Calculated properties

O2 interstitial in amorphous InGaZnO4 with a low mass density of 5.53 g cm⁻³, at a site beside a void where it rests at charge 0 as a triplet O2 molecule, with O bonded to no metal, and O bonded to no metal / r²SCAN (remark: a learned potential made the glass; not checked against measurements, and a related check on crystals missed; one site in one model; includes a lasting rearrangement of the glass; in a larger cell the conduction band may take its electrons) / double acceptor level (1-/2-) below Ec: -0.07 eV
α-cristobalite SiO2(101) with 4.9 single silanols per nm², etch step (*O)3Si(NH2) + HF(g) + H2O(g) → (*O)2SiF(NH2) + *OH + H2O(g) (HF breaking the Si-O back bond, with H2O as the proton's relay), 1.63 nm² cell / HSE06-D3(BJ)//r2SCAN+rVV10 with a CCSD(T) cluster correction (remark: not checked against measurements) / ΔE_ads of the co-adsorbed reactant pair (negative if favorable): -1.17 eV / energy of the separated products relative to the separated reactants: 0.33 eV / E(adsorbed products) − E(separated reactants): -0.15 eV